## methylated amorphous SiO2 (a model of SiOCH), with 2.8 Si-CH3 and 1.4 OH per nm², carrying the product of O-H* + Ru(tmm)(CO)3 → O-Ru(CO)3(tmm·H)*, reaction Ru(CO)3(tmm·H)* + H2 → RuH(CO)3* + tmm·H2, 1.45 nm² slab cell, gas phase at 10 Pa
transition-state theory on r2SCAN+rVV10 results
remark: not checked against measurements; one patch of a glass that a learned potential made; the precursor's own reaction is doubtful; the slab may have a lower form
Arrhenius activation energy of the reaction from the adsorbed state (250 °C): 1.12 eV
log10 of the prefactor of the reaction from the adsorbed state in s⁻¹ (250 °C): 10.4
log10 of the rate constant of the reaction from the adsorbed state in s⁻¹ (250 °C): -0.4
log10 of the reverse rate constant in s⁻¹ (250 °C): -3.3
Arrhenius activation energy of desorption of the gaseous product (250 °C): 1.37 eV
log10 of the prefactor of desorption of the gaseous product in s⁻¹ (250 °C): 17.6